Relaxed structures from a DFT study of an O vacancy near the interface of HfO2 on Ge(001)

They can include metastable forms and reference structures, such as a clean host or a free molecule. Learned potentials proposed many of the starting structures, and made any amorphous part.

A periodic cell (Ge176H8Hf74O171, charge +2), relaxed in HSE06:
429
Lattice="11.3521 11.3521 0 -11.3521 11.3521 0 -0.0988 -0.4446 27.7928" pbc="T T T"
Ge -3.156 5.469 0.419
Ge -5.383 7.956 0.422
Ge -0.319 8.831 0.404
Ge 0.318 2.367 0.467
Ge 5.797 7.941 0.509
Ge 0.396 13.832 0.516
Ge -0.232 20.02 0.535
Ge -8.719 11.359 0.593
Ge 2.658 11.388 0.591
Ge -3.262 16.874 0.592
Ge 3.237 4.962 0.686
Ge 8.812 11.162 0.724
Ge -2.617 11.353 0.653
Ge -6.281 14.583 0.666
Ge 5.132 14.576 0.663
Ge 3.364 16.355 0.653
Ge -1.52 7 1.619
Ge 7.057 9.735 1.736
Ge -4.256 9.805 1.709
Ge -1.553 18.325 1.737
Ge 4.155 6.875 1.948
Ge 1.265 9.917 1.945
Ge -7.179 12.698 1.917
Ge 4.21 12.709 1.916
Ge 4.308 18.237 1.914
Ge 1.42 4.017 1.956
Ge -1.268 12.761 2.047
Ge 1.51 15.459 1.954
Ge 6.933 15.51 2.02
Ge 1.318 21.216 2.001
Ge -1.278 1.339 2.076
Ge -4.472 15.44 2.08
Ge -0.067 5.591 3.142
Ge -2.858 8.388 3.214
Ge 2.739 8.414 3.248
Ge -5.694 11.224 3.196
Ge 5.665 11.213 3.199
Ge -0.053 16.929 3.18
Ge 2.84 19.744 3.246
Ge 8.487 14.109 3.313
Ge -2.891 19.733 3.278
Ge 2.807 14.019 3.444
Ge -2.863 14.103 3.354
Ge 5.588 5.597 3.483
Ge -0.008 11.269 3.503
Ge -8.59 13.985 3.459
Ge 5.659 16.951 3.491
Ge 0.017 22.586 3.533
Ge 1.388 18.318 4.642
Ge -1.446 4.218 4.691
Ge 1.344 6.968 4.654
Ge -7.099 9.831 4.681
Ge -1.486 9.789 4.74
Ge 4.22 9.83 4.662
Ge -4.272 12.606 4.689
Ge 7.081 12.618 4.671
Ge -1.44 15.566 4.722
Ge 4.178 4.118 4.811
Ge 7.056 7.031 4.788
Ge -4.244 7.055 4.774
Ge 4.221 15.48 4.804
Ge -1.495 21.138 4.763
Ge -9.944 12.644 4.931
Ge 1.415 12.669 4.893
Ge 2.759 5.589 6.139
Ge -0.033 8.379 6.125
Ge -5.679 14.05 6.135
Ge 5.687 14.049 6.131
Ge 2.778 16.926 6.128
Ge -0.014 19.726 6.109
Ge -0.047 2.798 6.186
Ge -2.832 5.618 6.168
Ge -5.691 8.455 6.161
Ge 5.622 8.455 6.163
Ge -8.473 11.21 6.218
Ge -2.879 11.231 6.151
Ge 2.868 11.223 6.202
Ge 8.465 11.248 6.15
Ge -0.042 14.137 6.191
Ge -2.851 16.968 6.173
Ge -4.268 4.155 7.533
Ge -7.148 7.002 7.522
Ge -4.276 15.504 7.545
Ge 1.392 21.139 7.546
Ge -1.477 1.341 7.557
Ge 1.386 4.208 7.607
Ge -1.42 7.013 7.612
Ge 4.186 7.011 7.551
Ge 1.395 9.793 7.55
Ge -4.272 9.855 7.597
Ge 7.061 9.86 7.588
Ge -7.065 12.669 7.61
Ge -1.467 12.677 7.563
Ge 4.293 12.668 7.598
Ge 1.399 15.549 7.596
Ge -1.417 18.368 7.591
Ge -0.027 -0.104 8.928
Ge -5.719 5.578 8.922
Ge 5.631 5.584 8.943
Ge -0.022 11.238 8.948
Ge -2.852 2.786 8.99
Ge 2.848 2.781 8.982
Ge -0.011 5.613 9.045
Ge -8.56 8.384 8.974
Ge 2.788 8.406 9.014
Ge -2.829 8.464 9.017
Ge 8.527 8.472 8.997
Ge -5.656 11.259 9.03
Ge 5.692 11.266 9.04
Ge -2.847 14.129 8.989
Ge 2.851 14.116 8.973
Ge -0.007 16.961 9.015
Ge 1.385 1.333 10.302
Ge -4.299 7.007 10.315
Ge 7.075 7.014 10.317
Ge -7.131 9.809 10.339
Ge 1.409 12.667 10.317
Ge -1.415 4.175 10.427
Ge 4.24 4.214 10.449
Ge 4.226 9.838 10.387
Ge -4.242 12.714 10.413
Ge 7.128 12.71 10.422
Ge -1.391 15.526 10.411
Ge 4.241 15.557 10.419
Ge 1.367 7.04 10.493
Ge -1.397 9.875 10.479
Ge 9.954 9.889 10.462
Ge 1.373 18.385 10.459
Ge -2.853 5.673 11.749
Ge -5.743 8.367 11.74
Ge -8.546 11.269 11.675
Ge -2.82 17.017 11.741
Ge 0.022 2.705 11.794
Ge 5.661 8.402 11.751
Ge 2.798 11.28 11.762
Ge -5.664 14.109 11.826
Ge 0.046 14.052 11.783
Ge 5.687 14.12 11.803
Ge 2.764 5.602 11.894
Ge -2.785 11.372 11.864
Ge 8.611 11.392 11.89
Ge 2.756 16.931 11.855
Ge 0.017 19.835 11.943
Ge 0.003 8.48 11.989
Ge -4.344 9.92 13.031
Ge -4.098 4.097 13.141
Ge 7.069 9.944 13.071
Ge -7.214 12.699 13.104
Ge -4.072 15.448 13.146
Ge -7.161 6.967 13.243
Ge 4.22 7.034 13.238
Ge 4.188 12.734 13.151
Ge 1.322 4.152 13.27
Ge -1.489 7.024 13.336
Ge -9.859 9.976 13.274
Ge 1.348 15.505 13.276
Ge -1.432 18.371 13.31
Ge -1.282 1.39 13.432
Ge 1.481 9.947 13.361
Ge -1.326 12.745 13.355
Ge -5.429 17.042 14.297
Ge -5.483 5.617 14.368
Ge -5.883 11.176 14.41
Ge 5.545 11.225 14.448
Ge -0.539 5.118 14.506
Ge -3.251 8.363 14.508
Ge 8.249 8.404 14.521
Ge -0.511 16.47 14.504
Ge 2.671 2.585 14.614
Ge -2.261 3.329 14.607
Ge -8.201 8.751 14.581
Ge 3.261 8.823 14.633
Ge -2.212 14.669 14.604
O -4.618 7.185 14.729
O 6.86 7.233 14.707
Ge 2.662 13.928 14.668
Ge 0.262 11.543 14.832
Ge -10.967 11.522 14.879
O -6.989 9.991 15.227
O 4.414 10.09 15.242
H -5.08 11.87 15.521
O 1.491 12.752 15.48
H 6.346 11.916 15.567
O -9.748 12.748 15.568
O -7.521 14.56 15.704
H -0.076 5.42 15.923
H -0.038 16.73 15.92
O -5.429 16.613 16.017
O -5.488 5.22 16.102
O 2.755 8.458 16.224
O 8.115 8.849 16.248
O -3.542 8.866 16.184
O 3.531 14.156 16.163
O 2.528 19.788 16.164
O -2.715 3.109 16.301
O 3.122 5.76 16.308
O -0.539 10.995 16.273
O -2.558 14.382 16.329
O -0.319 22.109 16.254
O 3.049 16.935 16.375
O -2.895 6.015 16.749
O -2.789 17.298 16.679
Hf 6.7 7.137 16.845
Hf -4.796 7.167 16.905
O -0.016 19.222 17.016
O 0.341 8.052 17.222
O 5.18 8.218 17.163
Hf 4.077 4.414 17.349
O -6.507 7.983 17.267
O 2.117 10.683 17.402
O -7.122 12.022 17.356
O -5.538 14.415 17.443
Hf 1.909 18.227 17.411
Hf -3.838 4.252 17.545
Hf 2.051 6.977 17.479
Hf -7.298 9.799 17.509
O -3.305 11.941 17.467
O 4.381 11.9 17.476
Hf -3.823 15.562 17.452
O -9.26 10.6 17.552
O 8.102 11.922 17.573
Hf 2.488 12.676 17.635
O 5.792 14.42 17.596
Hf 4.011 15.738 17.604
Hf 4.024 9.753 17.738
O -5.32 10.354 17.847
O 2.314 3.263 17.859
O 0.348 5.702 17.907
Hf 0.194 9.976 17.941
Hf -9.003 12.565 17.909
O 0.353 16.971 17.887
Hf 0.304 21.014 17.947
Hf -3.259 9.932 18.034
Hf -5.223 12.492 17.956
Hf -1.414 6.843 18.085
Hf 8.129 9.871 18.125
Hf 6.232 12.509 18.098
O -1.602 8.822 18.155
O 2.248 14.673 18.18
Hf -1.423 18.003 18.192
O 6.211 10.348 18.331
O -5.436 17.021 18.349
Hf -1.666 12.996 18.415
O -5.443 5.639 18.475
O 7.748 7.75 18.533
O 0.49 12.485 18.519
Hf -1.622 1.533 18.633
O -3.815 7.806 18.575
O 0.436 1.281 18.666
O 9.933 10.795 18.701
O 2.726 8.34 18.809
O 2.857 5.543 18.857
O -3.349 14.133 18.931
O -0.86 14.838 18.88
O 2.878 17.034 18.928
O 1.894 19.661 18.871
O -0.89 3.548 19.004
O -1.529 11.016 18.967
O 8.034 14.108 19.033
O -2.982 16.621 18.967
Hf 1.011 4.208 19.083
O -2.919 5.309 19.066
O -1.212 19.806 19.127
Hf 0.924 15.639 19.322
O -7.365 9.863 19.558
O 2.895 12.515 19.736
O 0.931 10.136 19.836
O 4.163 10.117 19.777
O -5.692 12.292 19.863
O -8.567 12.423 19.904
Hf -4.503 17.834 19.93
Hf -4.489 6.511 19.99
O -1.068 6.766 20.046
O -3.785 10.335 19.979
O 5.893 12.36 20.03
O -7.113 15.035 19.95
O 4.299 15.113 19.983
O 0.641 21.614 20.011
O -0.969 17.23 20.141
O 7.989 10.115 20.195
Hf -2.236 15.356 20.434
Hf -2.303 3.981 20.505
Hf 1.036 12.154 20.531
O -5.406 8.168 20.61
O 6.021 8.186 20.569
O -1.561 13.022 20.575
O -1.338 1.513 20.677
O 1.164 2.924 20.729
Hf -8.934 9.092 20.695
Hf 2.618 9.129 20.722
Hf 9.904 9.744 20.703
Hf -5.68 10.292 20.692
Hf 3.436 5.381 20.821
Hf 5.971 10.274 20.79
Hf 0.877 0.883 20.864
O 1.234 5.423 20.892
Hf 4.413 13.388 20.929
O 1.143 14.158 20.85
Hf 3.473 16.808 20.913
Hf -2.123 10.907 20.978
Hf -6.968 13.403 20.996
O 1.363 16.716 21.052
O 3.361 7.303 21.338
O -3.45 16.827 21.322
O -3.504 5.42 21.423
O 5.396 5.754 21.42
O 3.359 18.741 21.362
O -5.922 5.839 21.714
O -1.909 9.087 21.717
Hf -0.229 6.758 21.782
O -1.953 19.529 21.873
O -7.253 9.596 22.041
O 2.027 10.875 21.963
O -0.878 15.402 22.013
Hf -0.46 17.871 21.991
O 0.722 19.601 21.952
O -3.252 3.014 22.083
O -0.972 4.491 22.053
O 0.905 8.385 22.07
O -9.464 10.807 22.074
O -0.422 11.442 22.145
O -3.312 14.472 22.077
O 4.154 9.485 22.17
O 10.688 10.898 22.243
O -6.082 11.775 22.298
Hf 5.134 7.716 22.419
O 5.356 11.628 22.392
O -3.161 11.787 22.442
Hf 0.986 3.864 22.498
Hf -6.208 7.883 22.489
O -4.677 9.532 22.538
O -8.29 13.14 22.496
O 3.171 13.123 22.528
O 5.391 14.349 22.541
O 2.956 4.461 22.584
O 8.016 11.535 22.563
O -6.102 14.546 22.624
Hf 1.106 15.206 22.641
O 3.127 15.728 22.586
Hf 9.408 12.842 22.721
Hf -4.587 15.883 22.735
Hf -4.617 4.422 22.798
O 6.71 9.18 22.804
Hf -1.699 13.41 22.838
O 0.299 1.867 23.013
O -1.779 6.863 23.171
Hf -2.884 8.588 23.336
Hf 0.544 9.99 23.275
O 6.692 6.63 23.416
Hf -7.845 11.226 23.361
Hf 3.582 11.197 23.357
Hf 0.573 21.046 23.404
O 0.554 5.678 23.534
O 0.734 17.058 23.537
O -1.848 17.645 23.501
O 0.282 13.532 23.552
O -4.498 7.31 23.724
Hf 8.323 8.071 23.692
Hf -4.699 11.266 23.834
Hf 6.695 11.066 23.991
Hf 3.888 14.482 23.982
Hf -7.633 14.572 24.03
Hf -1.584 5.128 24.223
O -8.908 9.633 24.187
O -1.763 3.113 24.326
O -6.932 7.287 24.32
O 4.526 7.434 24.339
O -1.09 9.239 24.306
O 2.304 9.822 24.285
O -1.037 20.205 24.387
O -3.619 5.102 24.498
O -1.97 14.784 24.487
O 1.628 3.576 24.579
O -6.433 10.398 24.619
O -2.16 12.402 24.643
O 5.224 15.965 24.587
O 4.874 10.366 24.747
O 9.634 12.09 24.68
O 1.959 15.026 24.697
O -3.426 9.965 24.842
O -4.16 15.87 24.767
O -8.508 12.659 24.884
O -4.811 12.994 24.896
Hf 0.843 1.591 25.02
O 4.601 4.702 25.021
O 8.006 9.776 24.954
O 3.144 12.72 24.953
O 7.019 12.856 24.986
O -10.951 10.947 25.096
O 0.242 11.283 25.059
Hf -5.335 6.316 25.23
Hf -2.109 16.701 25.227
Hf 5.933 6.233 25.343
Hf 1.155 13.088 25.316
Hf 1.338 5.638 25.471
Hf 1.418 17.028 25.479
O -3.342 18.321 25.522
Hf -7.777 8.767 25.592
Hf 3.54 8.798 25.559
Hf 9.805 10.355 25.642
Hf -1.656 10.725 25.573
O 2.081 7.411 25.715
Hf -3.235 13.787 25.711
O 2.078 18.839 25.807
O -0.595 5.581 25.87
Hf 8.651 13.494 25.874
O -0.383 16.998 26.182
O -0.388 2.221 26.611
O -6.109 7.809 26.598
O 5.115 7.76 26.674
O -0.15 13.856 26.684
O 2.744 16.292 26.846
H 0.248 8.001 26.881
O 2.301 4.797 26.989
O 8.647 11.68 27.024
O -2.893 11.95 27.004
H 5.489 13.758 27.038
O -2.829 15.449 27.008
H 0.383 19.198 27.042
O -2.913 3.755 27.069
H -5.885 13.759 27.051
O -8.063 9.912 27.198
O 3.246 9.875 27.223
O -4.423 6.195 27.348
O -1.534 9.765 27.533
O -9.897 12.135 27.607
O 1.531 12.221 27.58
O 9.908 9.564 27.657
O -4.732 17.389 27.651
